DFT (LDA) run on trigonal Al6P5As (No. 156) (remark: doubtful: it includes the strain energy of another functional's geometry) finished: formation energy = -0.57 eV per atom
TPSS run on Sc2SbSe (P4/mmm) finished: formation energy = -1.33 eV per atom
DFT-PBEsol run on hexagonal KTaO2 (No. 194) finished: formation energy = -2.17 eV per atom
DFT (LDA) run on trigonal Ti3C2 (No. 164) finished: formation energy = -0.81 eV per atom
DFT (LDA) run on tetragonal Ru2Ni3Ag (No. 123) finished: formation energy = 0.17 eV per atom
vdW-DF3-opt1 run on Sr2BeAs2 (Cmc21) finished: formation energy = -0.95 eV per atom
hybrid DFT (HSE06) run on monoclinic BaSrTa4O12 (No. 10) finished: formation energy = -3.11 eV per atom
SG4 run on orthorhombic ZrHf2C2 (No. 71) finished: formation energy = -0.83 eV per atom